Simulation summary

formula, space group, system, functional, remark, result
a free-standing (0001) film of 2 cation layers cut from hexagonal (P-3m1) La2O3, -, "indexed on a 3.9 × 3.9 × 6.1 Å cell, bare", r2SCAN+rVV10, not checked against measurements, surface energy γ (mean of both faces) 1.0 J/m2; energy relative to the bulk hexagonal (P-3m1) phase 804.9 meV per cation; vacuum-level difference ΔE_vac between the two sides (absolute value) 0.00 eV
amorphous HfO2 with 6.7 OH per nm², -, "reaction O-H* + HfCp(NMe2)3 → O-Hf(C5H5)(NMe2)2* + HNMe2 (HfCp(NMe2)3 = (cyclopentadienyl)tris(dimethylamido)hafnium) at a full inhibitor layer of ethanethiol (bound by EtSH + OH* → C2H5S* + H2O; 3.3 per nm²), less one molecule per cell,, 1.19 nm² cell, gas at 10 Pa", transition-state theory on optB88-vdW//r2SCAN+rVV10, not checked against measurements; a lower path may exist; a spectator ligand has slipped on or left its metal; one patch of a glass that a learned potential made; with estimated vibrations, "log10 of the net turnover frequency in s⁻¹ at 150 °C, neglecting competing reactions -8.4; log10 of the net turnover frequency in s⁻¹ at 250 °C, neglecting competing reactions -6.9; log10 of the net turnover frequency in s⁻¹ at 350 °C, neglecting competing reactions -6.9"
β-LiAl, Fd-3m, r2SCAN structure, HSE06 + Boltzmann transport with a constant mean free path, the same calculation in r2SCAN missed its lab check; the mean Hall coefficient's sign depends on the scattering that is assumed, "295 K Hall concentration (unsigned, from the mean Hall coefficient) 5.19 ×10²² cm⁻³; Hall mobility at 295 K divided by the mean free path in nm 0.233 cm²/Vs"
gas-phase dissociative electron attachment e⁻ + TiCpCl3 → TiCpCl2⁻ + Cl, -, -, ωB97M-V//ωB97X-D3(BJ), not checked against measurements, thermodynamic threshold (T = 0 K) 1.84 eV
"hydroxylated rutile SnO2(110), with 4.7 terminal OH and 4.7 bridging OH per nm²", -, "reaction OH* + BuSH → SBu* + H2O (BuSH = butanethiol), 1.29 nm² cell", optB88-vdW//r2SCAN+rVV10, r2SCAN+rVV10 missed its lab check on barriers; sensitive to the slab's thickness, activation barrier from the adsorbed state 1.14 eV; TS energy relative to separated reactants 0.34 eV
alpha-cristobalite SiO₂ (101) surface carrying 4.9 × 10¹⁴ single silanols/cm², -, "band of the bend of OH bonded to Si (mixed with the Si-O stretch of OH bonded to Si; one mode per cell) at the reacting site before the step O-SiH3* + H2O → O-SiH2(OH)* + H2 (earlier: SiH3(NiPr2) binds at O-H and loses NiPr2 as HNiPr2), 1.6 nm² cell", DFT (PBEsol), not checked against measurements, IR intensity per cell with the field normal to the surface 37 km/mol
β-silicon nitride, -, "Hᵢ–P_Si pair, charge 0, atom: N with 1 P at 1.73 Å and 2 Si at 1.75 Å, 1.7 Å from the defect", PBEsol ΔSCF on r2SCAN geometries, such values missed their lab check, nitrogen 1s core-electron binding energy minus its value at the same site in the defect-free lattice 0.25 eV; N 1s core-level shift with respect to the site-averaged pristine bulk value 0.34 eV
the reaction cyclo[C(CH3)CH2CH2CH2CH2]* → cyclo[C(CH3)CH2CH2CH2CH]* + H* on Ru(0001), -, -, RPBE//rev-vdW-DF2, not checked against measurements, reaction energy with each species adsorbed separately -0.63 eV